Simulation summary

crystal & case & method & remark & enthalpy of mixing from the two-dimensional end members BiOBr and SbOBr of the same structure type [meV/atom] \\
\hline
BiSb3O4Br4 & 2D form & r2SCAN & doubtful: the cell and its end members may not have kept one structure & -8.293 \\